crystal; space group; system; functional; net magnetization [Bohr magnetons per atom]; observed
Fe-Ni-Sn compound Fe2NiSn; F-43m; -; optB88-vdW; 1.26; -
Sc2TiSe4; Cmmm; -; PBEsol; 0.11; -
gamma′-Ni3Al; Pm-3m; (001) plane strained biaxially by -0.8%; HSE06; 0.30; unstrained Ni3Al (Pm-3m): saturation moment per atom = 0.0563 μB (magnetization measurement)
sodium cobalt oxide (Na2CoO2); R-3m; -; r2SCAN+rVV10; 0.69; -